Simulation summary

- CaSc2GaO (P4/mmm): r²SCAN ρλ along the worst axis 35.7 ×10⁻¹⁶ Ω m²
- La5AsS4 (No. 139): r2SCAN+rVV10 ρλ along the worst axis 20.7 ×10⁻¹⁶ Ω m²
- Sc2Ta4Al3C3 (No. 15): r²SCAN ρλ along the worst axis 27.2 ×10⁻¹⁶ Ω m²
- La2ScRh4P3 (No. 115): r²SCAN ρλ along the worst axis 47.4 ×10⁻¹⁶ Ω m²